Calculated properties

Compound & Symmetry & System & Method & Result \\
\hline
MgLu2TiO6 & P21/c, monoclinic & (0 1 0)-oriented surface, 5.5 Å slab & SevenNet-l3i5 (machine-learned potential) & specific surface energy 1.19 J/m^2 \\
EuHCl & P4/nmm, tetragonal & - & B3PW91 & theoretical E_gap 2.07 eV \\